| formula | functional | shortest distance to an Cu atom at the most stable adsorption site [Å] | adsorption height at the most stable site, measured from the clean surface's topmost atom [Å] | Bader charge at the preferred adsorption site [e] | magnitude of the adatom's Hirshfeld magnetic moment (spin only) at the lowest-energy site [μ_B] | ΔE(hcp − fcc) [eV] |
|---|---|---|---|---|---|---|
| isolated Cu adatom on Cu(111) biaxially compressed by 1.5% | r2SCAN+rVV10 | 2.35 | 1.83 | 0.06 | 0.00 | 0.013 |